DFT results

crystal; space group; method; result
Sc4SiN2S; P-6m2; r2SCAN meta-GGA; "EFG Vzz (S) 3.52 ×10²¹ V/m²; EFG asymmetry parameter η at the S site 0.00; magnitude of CQ(S) 5.91 MHz; position of the highest-frequency peak in the sulfur NQR spectrum 2.96 MHz"
RbFe2Te3; Cmcm; r²SCAN+rVV10; "EFG Vzz (Rb) 0.82 ×10²¹ V/m²; EFG asymmetry parameter η at the Rb site 0.46; magnitude of CQ(Rb) 2.66 MHz; position of the highest-frequency peak in the rubidium NQR spectrum 1.38 MHz; EFG Vzz (Fe) 3.92 ×10²¹ V/m²; EFG asymmetry parameter η at the Fe site 0.43"
TbAg3(CN)6·3H2O; P63/mcm; r²SCAN+rVV10; "EFG Vzz (H) 3.92 ×10²¹ V/m²; EFG asymmetry parameter η at the H site 0.14; magnitude of CQ(H) 0.271 MHz; position of the highest-frequency peak in the hydrogen NQR spectrum 0.213 MHz"
Al2MgI8; C2/m; r²SCAN+rVV10; "EFG Vzz (Mg) 0.64 ×10²¹ V/m²; EFG asymmetry parameter η at the Mg site 0.02; magnitude of CQ(Mg) 3.07 MHz; position of the highest-frequency peak in the magnesium NQR spectrum 0.921 MHz; EFG Vzz (Al) -1.03 ×10²¹ V/m²; EFG asymmetry parameter η at the Al site 0.68"
Ag2AcO4; C2/c; r2SCAN meta-GGA; "EFG Vzz (Ac) 3.71 ×10²¹ V/m²; EFG asymmetry parameter η at the Ac site 0.75"
VTi2Mg; P4/mmm; r2SCAN meta-GGA; "EFG Vzz (Mg) -0.41 ×10²¹ V/m²; EFG asymmetry parameter η at the Mg site 0.00; magnitude of CQ(Mg) 2.00 MHz; position of the highest-frequency peak in the magnesium NQR spectrum 0.599 MHz; EFG Vzz (Ti) 0.89 ×10²¹ V/m²; EFG asymmetry parameter η at the Ti site 0.00"
ZrRh2Ge; Cmcm; r2SCAN meta-GGA; "EFG Vzz (Ge) 4.57 ×10²¹ V/m²; EFG asymmetry parameter η at the Ge site 0.50; magnitude of CQ(Ge) 21.7 MHz; position of the highest-frequency peak in the germanium NQR spectrum 3.54 MHz"
VW5Mo4; P4/mmm; r2SCAN meta-GGA; "EFG Vzz (V) -0.34 ×10²¹ V/m²; EFG asymmetry parameter η at the V site 0.00; magnitude of CQ(V) 0.422 MHz; position of the highest-frequency peak in the vanadium NQR spectrum 0.091 MHz"
C7H14CdN2O11P2; P-1; r²SCAN+rVV10; "EFG Vzz (Cd) -3.71 ×10²¹ V/m²; EFG asymmetry parameter η at the Cd site 0.57"
Mo2Co3Si; P63/mmc; r2SCAN meta-GGA; "EFG Vzz (Mo) -6.22 ×10²¹ V/m²; EFG asymmetry parameter η at the Mo site 0.03; magnitude of CQ(Mo) 3.31 MHz; position of the highest-frequency peak in the molybdenum NQR spectrum 0.993 MHz; EFG Vzz (Co) -3.88 ×10²¹ V/m²; EFG asymmetry parameter η at the Co site 0.11"
PtPd2ZnO6; Cmmm; r2SCAN meta-GGA; "EFG Vzz (Zn) 6.72 ×10²¹ V/m²; EFG asymmetry parameter η at the Zn site 0.34; magnitude of CQ(Zn) 19.8 MHz; position of the highest-frequency peak in the zinc NQR spectrum 5.82 MHz"
Rb3SbAt; C2/m; r²SCAN+rVV10; "EFG Vzz (Sb) 43.9 ×10²¹ V/m²; EFG asymmetry parameter η at the Sb site 0.04; magnitude of CQ(Sb) 576 MHz; position of the highest-frequency peak in the antimony NQR spectrum 173 MHz; EFG Vzz (At) 6.82 ×10²¹ V/m²; EFG asymmetry parameter η at the At site 0.84"
PbK2F4; Pbam; r2SCAN meta-GGA; "EFG Vzz (K) 1.51 ×10²¹ V/m²; EFG asymmetry parameter η at the K site 0.51; magnitude of CQ(K) 2.20 MHz; position of the highest-frequency peak in the potassium NQR spectrum 1.14 MHz; EFG Vzz (Pb) 15.5 ×10²¹ V/m²; EFG asymmetry parameter η at the Pb site 0.55"
NaMnS2O8; C2/m; r²SCAN+U; "EFG Vzz (Na) -1.09 ×10²¹ V/m²; EFG asymmetry parameter η at the Na site 0.39; magnitude of CQ(Na) 2.74 MHz; position of the highest-frequency peak in the sodium NQR spectrum 1.40 MHz; EFG Vzz (Mn) 6.22 ×10²¹ V/m²; EFG asymmetry parameter η at the Mn site 0.07"
RhK3F6; C2/m; r2SCAN meta-GGA; "EFG Vzz (Rh) 0.39 ×10²¹ V/m²; EFG asymmetry parameter η at the Rh site 0.10"
AuRhNbTi; P4mm; r2SCAN meta-GGA; "EFG Vzz (Ti) 0.58 ×10²¹ V/m²; EFG asymmetry parameter η at the Ti site 0.00; magnitude of CQ(Ti) 3.44 MHz; position of the highest-frequency peak in the titanium NQR spectrum 0.738 MHz; EFG Vzz (Nb) 0.84 ×10²¹ V/m²; EFG asymmetry parameter η at the Nb site 0.00"